First-principles data

an individual Ir atom on the (110) surface of Nb was studied in r2SCAN+rVV10, where its shortest distance to an Nb atom at the most stable adsorption site equals 2.44 angstrom, its adatom height at the lowest-energy site, relative to the outermost atom of the clean surface equals 1.76 angstrom, its Bader charge at the lowest-energy site equals -1.14 e and its magnitude of the Hirshfeld atomic spin population N↑ − N↓ of the adatom at the minimum-energy site equals 0.00 μB.